GaAl3O6 (R3)
functional: PBE
mean atomic volume: 9.1 Å3/atom

PbTiSe2Te2, nanosheet, in the TiSnSe2Te2 lattice
functional: rVV10
D(E) averaged from about 0.2 eV below to about 0.2 eV above EF: 0.481 states/eV per atom